First-principles data

DFT (r2SCAN) gives C4FeY3 (space group #71) a PDOS(E_F) of yttrium 4d orbitals per eV per atom of Y of 0.33, a PDOS(E_F) of iron 3d orbitals per eV per atom of Fe of 0.68 and a PDOS(E_F) of carbon 2p orbitals per eV per atom of C of 0.11.

DFT (r2SCAN) gives Fe2GaMn (space group #139) a PDOS(E_F) of iron 3d orbitals per eV per atom of Fe of 1.02, a PDOS(E_F) of manganese 3d orbitals per eV per atom of Mn of 0.72, a PDOS(E_F) of gallium 4s orbitals per eV per atom of Ga of 0.028 and a PDOS(E_F) of gallium 4p orbitals per eV per atom of Ga of 0.30.